## hexagonal CuTh2Si3 (P-6m2, hexagonal)
DFT (PBEsol) results
theoretical density: 8.62 g cm⁻³
N(E_F): 0.39 per eV per atom

## tetragonal Pd5MgSi (P4/mmm, tetragonal)
DFT (r2SCAN) results
intrinsic resistivity at 300 K: 7.7 micro-ohm cm